Al1 In2 P2 Sb1 (I-4m2), biaxially strained by +0.75% in the (001) plane by DFT-PBE -> energy relative to the unstrained structure 0.728 meV per atom, mean in-plane stress σ_∥ (positive = tensile) 0.590 GPa
Mo1 O9 W2 (P-3m1), biaxially strained by +0.75% in the (0001) plane by DFT-PBEsol -> energy relative to the unstrained structure 1.319 meV per atom, mean in-plane stress σ_∥ (positive = tensile) 2.196 GPa
Hg1 Mg1 S3 Zn1 (P3m1) by MACE-MPA-0 (machine-learned potential) (remark: without LO-TO splitting) -> highest Γ-point phonon frequency 345 cm-1
Cd1 N2 Si1 (R3m), biaxially strained by +1% in the (0001) plane by DFT (LDA) -> V/N 12 Å³ per atom
SnSi3Ge4 (Cm), -0.75% biaxial strain in the (100) plane by DFT-PBEsol -> V/N 23 Å³ per atom
Ag1 Ga1 (R-3m) by DFT-PBEsol -> D_calc 8.900 g/cm^3, average nearest-neighbor distance 2.789 Å, a-axis lattice constant 2.941 Å, c-axis lattice parameter 13.27 Å, average nearest-neighbor distance at the 12-coordinate Ga site 2.865 Å
zirconium titanate (Pmn2₁), +1.6% biaxial strain in (010), no Poisson relaxation by DFT-PBEsol -> average nearest-neighbor distance 1.903 Å, min. Ti–1NN distance 1.807 Å, longest center-to-vertex distance in the Ti coordination polyhedron 2.030 Å
Al1 Ni2 (P-3m1), biaxially strained by -1% in the (11-20) plane by MEAM (force field) (remark: doubtful: this method may have relaxed the cell to another structure than the given one) -> V/N 11 Å³ per atom